With harmonic transition-state theory on r²SCAN+rVV10//rev-vdW-DF2, we obtain for the reaction COH* → OH* + C* on Al-terminated Al3Ta(110) (remark: the same calculation in rev-vdW-DF2 missed its lab check on barriers) a log10 of the forward rate constant in s⁻¹ (200 °C) of 8.5, a log10 of the forward rate constant in s⁻¹ (300 °C) of 9.2 and a log10 of the forward rate constant in s⁻¹ (400 °C) of 9.7.

With harmonic transition-state theory on optB88-vdW//rev-vdW-DF2, we obtain for the reaction CH2NH2* → CH2* + NH2* on Si/Ti-terminated C54-TiSi2(131) (axes a < b < c) (remark: the same calculation in rev-vdW-DF2 missed its lab check on barriers) a log10 of the forward rate constant in s⁻¹ (200 °C) of 5.0, a log10 of the forward rate constant in s⁻¹ (300 °C) of 6.5, a log10 of the forward rate constant in s⁻¹ (400 °C) of 7.5 and a log10 of the backward rate constant in s⁻¹ (300 °C, per site at unit coverages) of -1.2.

Calculations on the reaction Ru(EtCp)(dmpd)* → Ru(CH3C(CH)CHC(CH2)CH3)(EtCp)* + H* on Ru(0001) precovered with 3.8 NH per nm² (1.59 nm² cell, dmpd: 2,4-dimethylpentadienyl) with harmonic transition-state theory on rev-vdW-DF2 (remark: this method missed its lab check on clean surfaces' barriers; may be too fast, as any rise to the separated fragments isn't counted) yield a log10 of the forward rate constant in s⁻¹ (200 °C) of 7.8, a log10 of the forward rate constant in s⁻¹ (300 °C) of 8.7 and a log10 of the forward rate constant in s⁻¹ (400 °C) of 9.3.

With harmonic transition-state theory on RPBE//rev-vdW-DF2, we obtain for AlH2(hfac)* → AlH2* + hfac* on the Rh(111) surface (hfac: hexafluoroacetylacetonate) (remark: only an estimate, as no saddle converged) a log10 of the forward rate constant in s⁻¹ (200 °C) of 1.0, a log10 of the forward rate constant in s⁻¹ (300 °C) of 3.1, a log10 of the forward rate constant in s⁻¹ (400 °C) of 4.6 and a log10 of the reaction probability per collision from the gas (300 °C) of -9.7.

Calculations on decomposition of adsorbed CH3NH to adsorbed CH3 and adsorbed NH on the W(110) surface with harmonic transition-state theory on optB88-vdW//rev-vdW-DF2 (remark: the same calculation in rev-vdW-DF2 missed its lab check on barriers) yield a log10 of the forward rate constant in s⁻¹ (200 °C) of 0.4, a log10 of the forward rate constant in s⁻¹ (300 °C) of 2.7, a log10 of the forward rate constant in s⁻¹ (400 °C) of 4.3 and a log10 of the backward rate constant in s⁻¹ (300 °C, per site at unit coverages) of -9.6.

Calculations on the dissociation of adsorbed CH3CH into adsorbed CH2CH and H on the Al/Ir-terminated IrAl(110) surface with harmonic transition-state theory on rev-vdW-DF2 (remark: this method missed its lab check on barriers) yield a log10 of the forward rate constant in s⁻¹ (200 °C) of 7.9, a log10 of the forward rate constant in s⁻¹ (300 °C) of 8.7, a log10 of the forward rate constant in s⁻¹ (400 °C) of 9.3 and a log10 of the backward rate constant in s⁻¹ (300 °C, per site at unit coverages) of 3.6.

With harmonic transition-state theory on r²SCAN+rVV10//rev-vdW-DF2, we obtain for the reaction NH3* → NH2* + H* on Mo(110) precovered with 10.7 F per nm² (1.12 nm² cell) (remark: the same calculation in rev-vdW-DF2 missed its lab check on clean surfaces' barriers; the layer has a lower arrangement that the search missed; the barrier may be too high, as the path starts above the reactants' lowest state) a log10 of the forward rate constant in s⁻¹ (200 °C) of 3.5, a log10 of the forward rate constant in s⁻¹ (300 °C) of 5.0, a log10 of the forward rate constant in s⁻¹ (400 °C) of 6.2 and a log10 of the backward rate constant in s⁻¹ (300 °C, per site at unit coverages) of -0.1.

Calculations on the elementary step NH3* + O* → NH2* + OH* on β-Mo2N(001) with mixed Mo/N termination with harmonic transition-state theory on rev-vdW-DF2 (remark: this method missed its lab check on barriers; the program warned about an electronic state; a lower minimum lies just before the saddle) yield a log10 of the forward rate constant in s⁻¹ (200 °C, per site at unit coverages) of 10.8, a log10 of the forward rate constant in s⁻¹ (300 °C, per site at unit coverages) of 10.9 and a log10 of the forward rate constant in s⁻¹ (400 °C, per site at unit coverages) of 11.0.

With harmonic transition-state theory on RPBE//rev-vdW-DF2, we obtain for breakdown of CH2C already adsorbed on Al/Rh-terminated RhAl(110) into CH2* and adsorbed C a log10 of the forward rate constant in s⁻¹ (200 °C) of -9.9, a log10 of the forward rate constant in s⁻¹ (300 °C) of -5.9, a log10 of the forward rate constant in s⁻¹ (400 °C) of -3.0 and a log10 of the backward rate constant in s⁻¹ (300 °C, per site at unit coverages) of 8.0.

Calculations on the dissociation of adsorbed AlClI3 into adsorbed AlClI2 and I on the Al/Co-terminated CoAl(110) surface with harmonic transition-state theory on RPBE//rev-vdW-DF2 (remark: the saddle is mainly another motion than the bond's breaking) yield a log10 of the forward rate constant in s⁻¹ (200 °C) of 11.4, a log10 of the forward rate constant in s⁻¹ (300 °C) of 11.5 and a log10 of the forward rate constant in s⁻¹ (400 °C) of 11.7.

With harmonic transition-state theory on rev-vdW-DF2, we obtain for the reaction Al(C2H5)2Cl* → Al(C2H5)2* + Cl* on Al/Ni-terminated NiAl(110) (remark: this method missed its lab check on barriers; no saddle was found on the path) a log10 of the forward rate constant in s⁻¹ (200 °C) of 11.7, a log10 of the forward rate constant in s⁻¹ (300 °C) of 12.1, a log10 of the forward rate constant in s⁻¹ (400 °C) of 12.4, a log10 of the backward rate constant in s⁻¹ (300 °C, per site at unit coverages) of 13.0 and a log10 of the reaction probability per collision from the gas (300 °C) of 0.0.

Calculations on CCO(a) → C2(a) + O(a) on the Ir(211) facet with harmonic transition-state theory on rev-vdW-DF2 (remark: this method missed its lab check on barriers) yield a log10 of the forward rate constant in s⁻¹ (200 °C) of -4.8, a log10 of the forward rate constant in s⁻¹ (300 °C) of -1.8, a log10 of the forward rate constant in s⁻¹ (400 °C) of 0.4 and a log10 of the backward rate constant in s⁻¹ (300 °C, per site at unit coverages) of -4.8.